Computed values

formula & space group & functional & remark & electronic thermal conductivity κ_e at 300 K estimated using the Wiedemann-Franz law [W m⁻¹ K⁻¹] & bulk modulus divided by modulus of rigidity & speed of sound (longitudinal) [km/s] & transverse acoustic velocity [km/s] & average acoustic velocity [km/s] & Θ_D [K] & κ_ph,min [W m⁻¹ K⁻¹] \\
\hline
Hf3TiC4 & Cmmm & r2SCAN & metallic, and in good metals electrons carry most of the heat & 48 & 1.29 & 6.76 & 4.17 & 4.60 & 600 & 1.6 \\
SnMoNb2 & P42/mmc & r2SCAN & metallic, and in good metals electrons carry most of the heat & 7.1 & 2.25 & 5.72 & 3.02 & 3.38 & 385 & 0.96 \\
Cu2TiZrSi4 & P4mm & r2SCAN & metallic, and in good metals electrons carry most of the heat & 23 & 1.48 & 6.99 & 4.17 & 4.61 & 563 & 1.4 \\
Al3AgY3Ge2 & P-62m & r2SCAN & metallic, and in good metals electrons carry most of the heat & 13 & 1.78 & 5.28 & 2.99 & 3.33 & 363 & 0.84 \\